HgBr2 (space group P-3m1), sheet, 3 layers
functional: LDA
electron affinity: 5.46 eV

Al2 Mg2 S2 Se3, neutral Se vacancy (V_Se) (3-fold site) in a sheet, 36-atom simulation cell
functional: TPSS
electron affinity: 4.37 eV